DFT results

We ran LDA on Pt2Te3 (space group P6_3/mmc) and found that its density is 11.40 g/cm³, its E_hull (compound itself excluded from the hull) is 97 meV/atom and its D(EF) is 0.56 per eV per atom.